Calculated properties

We ran r²SCAN on r²SCAN+rVV10 geometries on a Hf atom (bonded to 4 Cl, and to F of the surface) of intact adsorbed HfCl4 on fluorine-terminated anatase TiO2(101) (5.2 terminal F/nm², 5.2 bridging F/nm²) (θ = 0.86 nm⁻²) and found that its ground-state q_Bader(Hf) is 2.37 e, its net Bader charge of the core-ionized hafnium atom, core-hole charge included is 2.39 e and its increase in the adsorbate's Bader electron population with the core hole (an overestimate of the charge transfer) is 0.08. We ran r²SCAN on r²SCAN+rVV10 geometries on a surface Hf atom (bonded to 4 F and 4 O; 2.2 Å below the adsorbate-free surface's top heavy atom) beside reacted AlHMe2 (split into CH3Al (on F) and CH4 (with no bond to the surface)) on fluorinated monoclinic HfO2(-111), with 18.3 F per nm² (coverage 0.76 per nm²) (remark: the surface is metastable, as it has a lower form; other products may be lower) and found that its ground-state q_Bader(Hf) is 2.74 e. We ran DFT (r2SCAN) on interstitially incorporated Hf in amorphous Si3N4 (q = +2, average of the lowest-energy sites of the cells) (remark: a learned potential made the glass; the guest binds to a flaw of the glass in some cells) and found that its net Bader charge of Hf is 2.18 e and its total spin magnetic moment is 0.0 Bohr magnetons.